{"compound": "HfZrO4", "space_group": "Pc", "system": "complex of magnesium incorporated on the hafnium sublattice and tungsten incorporated on the hafnium sublattice (Mg(Hf)–W(Hf)), polar orthorhombic phase, Hf and Zr in alternate (001) planes, charge +1, spin 1/2, about C1 symmetry, nucleus: W with 7 O at 1.77 to 2.27 Å, part of the defect, 3.77 Å from the atom with the most spin", "method": "r2SCAN on HSE06 geometries", "remark": "transition-metal guests' couplings missed their lab check; the isotropic part lacks core polarization; in a test radical the isotropic part was over 25% off the all-electron value", "anisotropic ¹⁸³W hyperfine coupling constant b (A∥ = a + 2b) [MHz]": -0.12}
{"compound": "monoclinic HfO2", "space_group": "P21/c", "system": "complex of aluminum incorporated on the hafnium sublattice and tungsten incorporated on the hafnium sublattice (Al(Hf)–W(Hf)), charge -2, spin 3/2, about C1 symmetry, nucleus: W with 6 O at 2.02 to 2.23 Å, part of the defect and with the most spin", "method": "PBEsol on HSE06 geometries", "remark": "transition-metal guests' couplings missed their lab check; the orbital term is left out, and may be large; the isotropic part lacks core polarization", "anisotropic ¹⁸³W hyperfine coupling constant b (A∥ = a + 2b) [MHz]": 2.04}
{"compound": "diamond-cubic Ge", "space_group": "Fd-3m", "system": "tungsten on a lattice site (W(Ge)), at the measured lattice, charge 0, spin 1, about Td symmetry, nucleus: W with 4 Ge at 2.48 Å, part of the defect and with the most spin", "method": "DFT-HSE06", "remark": "transition-metal guests' couplings missed their lab check; the orbital term is left out, and may be large; the isotropic part lacks core polarization; in a test radical the isotropic part was over 25% off the all-electron value", "anisotropic ¹⁸³W hyperfine coupling constant b (A∥ = a + 2b) [MHz]": 0.00}
{"compound": "InGaZnO4", "space_group": "P2/m", "system": "Li on Zn's site next to W on In's site, Ga and Zn ordered in rows, charge 0, spin 1, on the In site with 6 O at a mean 2.19 Å, about C1 symmetry, nucleus: W with 6 O at 1.98 to 2.13 Å, part of the defect and with the most spin", "method": "r2SCAN on HSE06 geometries", "remark": "transition-metal guests' couplings missed their lab check; sensitive to the k-mesh; rough, as it's sensitive to the k-mesh; the orbital term is left out, and may be large; the isotropic part lacks core polarization; in a test radical the isotropic part was over 25% off the all-electron value", "anisotropic ¹⁸³W hyperfine coupling constant b (A∥ = a + 2b) [MHz]": 14.1}